Computed values

Q: What does rev-vdW-DF2 give for CH2NH2 adsorbed on W(110)?
A: The nearest surface W distance from adsorbate C is 2.27 Å, the nearest surface W distance from adsorbate N is 2.23 Å, the maximum C–H bond distance in the adsorbate is 1.13 Å, the d_C–N of the adsorbed species is 1.50 Å and the d_N–H of the adsorbed species is 1.03 Å.